When C substituting for N paired with Be substituting for B in h-boron nitride (space group P6₃/mmc) (at the measured lattice, charge 0, spin 1, about C2v symmetry, nucleus: B with 3 N at 1.42 to 1.47 Å, 4.02 Å from the atom with the most spin, mean of 2 alike) is calculated with HSE (remark: the ground state is unsure; in a test radical the isotropic part was over 25% off the all-electron value), the isotropic ¹¹B hyperfine coupling constant is 3.62 MHz and the b(¹¹B) (A∥ = a + 2b) is 0.93 MHz.